InGaZnO4 quenched into the amorphous state at 3 K ps⁻¹, O atom (bonded to 3 In; to 4 In without the defect; 3.45 Å from the defect) at interstitial H (charge -1; as a hydroxyl; nearest metals Ga at 2.3 Å, Zn at 2.5 Å, Zn at 2.6 Å, In at 3.0 Å and Zn at 3.1 Å); LAK on r2SCAN geometries (remark: such values missed their lab check; a learned potential made the glass; it may ionize in a larger cell; metals trap two of the electrons, and in HSE06 such forms are almost never as stable as charge +1); ¹⁷O QCC (C_Q) 5.00 MHz